Simulation summary

Within HSE06 hybrid DFT, ordered Sn0.25Ge0.25Si0.5O2 (space group No. 6) (with the lattice vectors of TiGeSi2O8) is found to have an electron effective mass of 0.40 m_e.

Within AM05, LiAgAlInS4 (space group I-4) (+2.25% shear strain between [001] and [100]) is found to have an electron effective mass of 0.28 m_e.

ordered In0.75Al0.25P0.75As0.25 (space group No. 8) was studied in r2SCAN meta-GGA, where its electron effective mass equals 0.10 m_e.

Within HSE06+D3(BJ), C6H8N2O3 (space group No. 15) (at 1.5 GPa) is found to have an electron effective mass of 3.00 m_e.

Within r2SCAN+rVV10, ordered W0.5Mo0.5Se0.5Te1.5 (space group No. 187) is found to have an electron effective mass of 0.43 m_e.

Within r2SCAN+D3(BJ), C6H8N10O10 (space group No. 2) (at 3 GPa) is found to have an electron effective mass of 3.93 m_e.

Within DFT-LDA, KScS2 (space group No. 194) is found to have an electron effective mass of 0.62 m_e.

Within HLE17, C5FeO5 (space group No. 15) (at 1.5 GPa) is found to have an electron effective mass of 4.11 m_e.

Al5InP2As4 (space group P3m1) (+1% uniaxial strain along [1-100]) was studied in DFT (PBEsol), where its electron effective mass equals 0.33 m_e.

Within DFT (PBEsol), RbMg4Sb3 (space group No. 123) (uniaxially strained by +1% along [001], zero transverse strain) is found to have an electron effective mass of 0.36 m_e.

ordered In0.25Al0.5Ga0.25P0.75Sb0.25 (space group No. 46) was studied in AK13, where its electron effective mass equals 0.25 m_e.

antimony oxybromide (SbOBr) (space group No. 129) (+1.5% isotropic strain within the (001) plane) was studied in r2SCAN+D3(BJ), where its electron effective mass equals 0.36 m_e.